{"compound": "Cd₂Zn₃S₄Se", "space_group": "R3m, rhombohedral", "method": "PET-MAD-S 1.6 (machine-learned potential)", "bulk modulus B0 [GPa]": 64}
{"compound": "Cd₂SeTe", "space_group": "P3m1, trigonal", "system": "(112̄0) surface, thickness t = 8.9 Å", "method": "HSE06@PBE", "computed bandgap energy [eV]": 2.2}
{"compound": "rock-salt YBi", "method": "GGA-PBEsol", "cell volume per atom [Å³/atom]": 30}
{"compound": "Ga₂SeS", "space_group": "P3m1, trigonal", "system": "nanosheet, 3 layers thick", "method": "DFT-LDA", "remark": "doubtful", "EA [eV]": 4.7}
{"compound": "monoclinic InSe", "method": "HSE06@PBE", "computed bandgap energy [eV]": 1.6, "experiment": "InSe (γ): band gap = 1.25 eV (direct, bulk)"}
{"compound": "tetragonal BaWO₄", "method": "revPBE", "remark": "doubtful: it includes the strain energy of another functional's geometry", "E_f [eV per atom]": -2.5, "experiment": "formation enthalpy = -402 kcal/mol, or -2.91 eV/atom (298 K)"}
{"compound": "CuPt-ordered GaAlAs₂", "system": "(112̄0) surface, thickness t = 6.0 Å", "method": "DFT-LDA", "ionisation energy [eV]": 5.3}
{"compound": "GeSb₂SeTe₃", "space_group": "R3m, rhombohedral", "system": "nanosheet, 2 layers thick", "method": "r²SCAN+rVV10", "remark": "doubtful", "ionisation energy [eV]": 4.1}
{"compound": "wurtzite GaN", "space_group": "P63mc", "system": "(10-10) surface, 5.5 Å film", "method": "DFT-LDA", "remark": "doubtful: it includes the strain energy of another functional's geometry", "surface formation energy [J/m^2]": 1.8}
{"compound": "Ta₂NbRu₃", "space_group": "P4/mmm, tetragonal", "method": "GGA-PBEsol", "remark": "without LO-TO splitting", "highest Γ-point phonon frequency [cm^-1]": 203}
{"compound": "Cu₂Se", "space_group": "Cmcm, orthorhombic", "method": "r²SCAN", "average DOS within approximately ±0.4 eV of the Fermi level [states/eV per atom]": 0.057}
{"compound": "CoFe", "system": "(110)-oriented film, thickness ~8 Å, Ti replacing the outermost Fe atoms", "method": "GGA-PBEsol", "computed bandgap energy [eV]": 0.0}
{"compound": "Zn₂PbGeO₄", "system": "nanosheet", "method": "DFT-LDA", "remark": "doubtful", "EA [eV]": 2.8}
{"compound": "InGaSe₂", "space_group": "P4/nbm, tetragonal", "method": "GGA-PBEsol", "Γ-point frequency of the computational cell's topmost phonon branch [cm^-1]": 244.6}
{"compound": "GaAlNP", "space_group": "P3m1, trigonal", "system": "neutral P monovacancy (next to 1 Al and 3 Ga), (0001) biaxial strain ε = -1% (indexed on the ordered crystal's axes), 32 atoms per cell", "method": "DFT-LDA", "computed energy separation between the highest filled and lowest empty states [eV]": 0.000}
{"compound": "LaYCo4Au4As4", "space_group": "Pm", "method": "PET-OMat-S (machine-learned potential)", "bulk modulus B0 [GPa]": 93}